DFT results

dangling orbital on arsenic back-bonded to one In and two Ga atoms close to where Al2O3 meets the In0.5Ga0.5As(110) surface, 1.1 Å into the In0.5Ga0.5As from interface 2, the lower (110) face of In0.5Ga0.5As against Al2O3, total charge -1, reaction: As-H + H in a bond of the channel → bare As + H2 | HISS (remark: one path at one site in one model; the bonds that change differ from those named; the reactants have a lower arrangement; the products have a lower arrangement; not checked against measurements) | reaction energy (final less initial state): -1.01 eV
regular arsenic-arsenic bond near the interface of Al2O3 with the arsenic-terminated (001) face of GaAs, 1.5 Å into the GaAs from interface 2, the lower As-terminated (001) face of GaAs against Al2O3, total charge +1, reaction: among the atoms of As-H-As, a step that breaks As-H, As-As and O-Al and forms As-As, As-Al and O-H | r²SCAN (remark: one path at one site in one model; an end point may not be fully relaxed; the products have a lower arrangement; not checked against measurements) | reaction energy (final less initial state): 1.99 eV
regular Hf-O bond near the interface of HfO2/nitrided SiO2 on Si(001), 1.1 Å into the amorphous SiO2 from interface 2, the first interface of SiO2 with HfO2, total charge 0, reaction: Hf-O + HF → Hf-F + H-O | HSE (remark: one path at one site in one model; may include a change elsewhere in the stack; not checked against measurements) | reaction energy (final less initial state): 1.78 eV
•Si≡O3 defect near the interface of SiO2 on Si-strained Si0.5Ge0.5(001), 3.6 Å into the amorphous SiO2 from interface 2, total charge 0, reaction: Si-H + NH3 → Si-NH2 + H2 | r²SCAN (remark: one path at one site in one model; the reactants have a lower arrangement; the products have a lower arrangement; not checked against measurements) | reaction energy (final less initial state): -0.29 eV